Computed values

low-density amorphous InGaZnO4 (4.75 g/cm³), Ga atom (neighbours O at 1.83, 1.84 and 1.84 Å; H at 1.60 Å; nearest metal Zn at 2.94 Å; 1.6 Å from the defect) at an O vacancy holding one H (charge -1; as H on metal; the missing O was bonded to 1 Ga and 3 Zn; nearest metals Ga at 1.7 Å, Zn at 1.8 Å, Zn at 2.1 Å, Ga at 3.7 Å and In at 3.7 Å); HSE06 on r2SCAN geometries (remark: such values missed their lab check; a learned potential made the glass; it may ionize in a larger cell; metals trap two of the electrons, and in HSE06 such forms are almost never as stable as charge +1); ⁷¹Ga quadrupolar coupling constant C_Q 15.9 MHz; ηQ 0.61